Calculated properties

r²SCAN run on Mn3AlTe6 (P1) finished: N(E) within ~0.4 eV of E_F = 0.438 states/eV per atom, spin polarization near E_F = 40.71 %, largest on-site spin moment = 3.913 μB
HSE12s run on Ga6Al2N5As3 (P1), neutral aluminum vacancy defect (next to 2 N), 32 atoms per supercell finished: N(E) within ~0.4 eV of E_F = 0.085 states/eV per atom
HSE06 run on HfTi2In (P4/mmm), neutral hafnium on the indium site, 32 atoms per supercell finished: N(E) within ~0.4 eV of E_F = 0.811 states/eV per atom
optB86b-vdW run on Zr4AsSe5 (C2/m) finished: N(E) within ~0.4 eV of E_F = 0.406 states/eV per atom
r²SCAN run on Zn3In2Ge3N8 (Cmm2) finished: N(E) within ~0.4 eV of E_F = 0.070 states/eV per atom
OFR2 run on CaMg2Pt (Pnma), indium at the magnesium position, substitution level 1/16 finished: N(E) within ~0.4 eV of E_F = 0.471 states/eV per atom
BEEF-vdW run on PdBiSe (P213) finished: N(E) within ~0.4 eV of E_F = 0.414 states/eV per atom
r²SCAN run on NiAs-type aluminum monophosphide finished: N(E) within ~0.4 eV of E_F = 0.140 states/eV per atom
HSE06 run on BaCa2Zn2Ga2 (R-3m), neutral Ga vacancy, 28-atom cell (remark: doubtful: the average over energy may be far from the value at the Fermi level itself, and can even change the other way) finished: N(E) within ~0.4 eV of E_F = 0.365 states/eV per atom
PBEsol run on SrCaZn2Si2 (P-3m1) finished: N(E) within ~0.4 eV of E_F = 0.285 states/eV per atom
r²SCAN run on MgY2Sn9 (P4/mmm), neutral interstitial oxygen, 24 atoms per supercell finished: N(E) within ~0.4 eV of E_F = 0.424 states/eV per atom
optB88-vdW run on Fe4Co3Ni9 (R-3m), molybdenum at the iron position (next to 3 Co and 9 Ni), dopant: Mo, 25% finished: N(E) within ~0.4 eV of E_F = 0.955 states/eV per atom, spin polarization near E_F = -34.07 %, net μ_spin per cell = 15.91 μB, largest on-site spin moment = 2.894 μB
r²SCAN run on Zr5Al3N (P63/mcm), carbon at the nitrogen position, substitution level 1/4 finished: N(E) within ~0.4 eV of E_F = 0.662 states/eV per atom
PBEsol run on YCu7O12 (Im-3), neutral oxygen vacancy defect, 40 atoms per supercell finished: N(E) within ~0.4 eV of E_F = 0.457 states/eV per atom
PBEsol run on Pt2B (P63/mmc), hafnium at the platinum position, dopant: Hf, 25% finished: N(E) within ~0.4 eV of E_F = 0.613 states/eV per atom
HSE06 run on Sr9LaPd4In2 (P1), intermediate pair finished: N(E) within ~0.4 eV of E_F = 0.491 states/eV per atom
r2SCAN+SOC run on BaAu2Ga2 (P4/nmm) finished: N(E) within ~0.4 eV of E_F = 0.508 states/eV per atom
r²SCAN run on TaW6 (I4/mmm), V substituting for W (site 3 of 3), 1 in 30 finished: N(E) within ~0.4 eV of E_F = 0.361 states/eV per atom
HSE06 run on TiRuRhIn (F-43m), neutral indium on the titanium site, 32 atoms per supercell finished: N(E) within ~0.4 eV of E_F = 0.133 states/eV per atom
HSEsol run on PtPd3Ga4 (R3), gold at the palladium position, substitution level 1/12 finished: N(E) within ~0.4 eV of E_F = 0.154 states/eV per atom
HSE06 run on ScTi7In2C4P2 (Aem2), distant dopant pair finished: N(E) within ~0.4 eV of E_F = 0.375 states/eV per atom
PBEsol run on NiAs-type AlAs (P63/mmc), Cu substituting for Al, 16.7% Cu finished: N(E) within ~0.4 eV of E_F = 0.379 states/eV per atom
PBEsol run on L12 MnNi3 (Pm-3m), Mo substituting for Ni, 8.33% Mo (remark: doubtful: the average over energy may be far from the value at the Fermi level itself, and can even change the other way) finished: N(E) within ~0.4 eV of E_F = 0.996 states/eV per atom, spin polarization near E_F = 2.60 %
HSE06 run on Ti3Te (Pm-3n), neutral titanium vacancy defect, 32 atoms per supercell finished: N(E) within ~0.4 eV of E_F = 0.925 states/eV per atom
HSE06 run on In2Al2N3P (Pm), carbon at the nitrogen position (site 1 of 3), substitution level 1/12 finished: N(E) within ~0.4 eV of E_F = 0.113 states/eV per atom
HSE06 run on Be4B (tetraberyllium boride) (P4/nmm) finished: N(E) within ~0.4 eV of E_F = 0.070 states/eV per atom
r2SCAN+D3(BJ) run on NaBaTa2O6 (Cmmm), neutral sodium on the tantalum site, 30 atoms per supercell finished: N(E) within ~0.4 eV of E_F = 0.513 states/eV per atom
PBEsol run on La3B4 (Immm) finished: N(E) within ~0.4 eV of E_F = 0.698 states/eV per atom
PBEsol+U run on ordered Hf0.75Ti0.25ZrO (P3m1) finished: N(E) within ~0.4 eV of E_F = 0.342 states/eV per atom
HSE06 run on SrAgSi (P63/mmc), arsenic at the silicon position, substitution level 1/8 finished: N(E) within ~0.4 eV of E_F = 0.561 states/eV per atom
r²SCAN run on Sc5Bi3S (P63/mcm) finished: N(E) within ~0.4 eV of E_F = 0.749 states/eV per atom
LDA run on ZrNiGe2 (P4/nmm) finished: N(E) within ~0.4 eV of E_F = 0.649 states/eV per atom